First-principles data

Formula, System, Functional, Remark, Harmonic ν(O-H) [cm⁻¹], r(O–H) [angstrom], Bader net charge on hydrogen [e]
H interstitial defect in a low-density amorphous InGaZnO₄ network (5.24 g cm⁻³), "H in a hydroxyl, charge state q = -1, hydroxyl O attached to Zn at 2.00 Å and to In at 2.14 Å, next O 3.34 Å from this H", r²SCAN, a learned potential made the glass; this method's wavenumbers just missed their lab check, 3802, 0.963, 0.58